DFT results

- MoOCl* on tetragonal MoSi2(110) (Mo/Si termination): RPBE//rev-vdW-DF2 (remark: the same calculation in rev-vdW-DF2 missed its lab check) adsorption energy (negative if bound) -4.10 eV, formation energy (against Mo(s), HCl(g), H2O(g) and H2(g)) -1.35 eV